Simulation summary

According to PBEsol on HSE06 geometries, a Li–Sc defect pair (LiGa–ScGa) in wurtzite GaN [P63mc, #186] (charge -1, spin 1/2, about C1 symmetry, nucleus: Ga with 4 N at 1.94 to 1.95 Å, 3.51 Å from the atom with the most spin) has a nuclear quadrupole coupling constant (NQCC) of gallium-69 of 1.48 MHz and an atomic spin population (Voronoi partitioning) of -0.001 electrons.

According to PBEsol on HSE06 geometries, a Be–vacancy defect pair (BeGa–VO) in β-Ga2O3 (charge 0, spin 1/2, on the Ga site with 4 O at a mean 1.84 Å and the O site with 3 Ga at a mean 1.91 Å, about Cs symmetry, nucleus: Ga with 6 O at 1.93 to 2.12 Å, 3.08 Å from the atom with the most spin, mean of 2 alike) (remark: this charge is never the stable one) has a nuclear quadrupole coupling constant (NQCC) of gallium-69 of 11.4 MHz and an atomic spin population (Voronoi partitioning) of 0.005 electrons.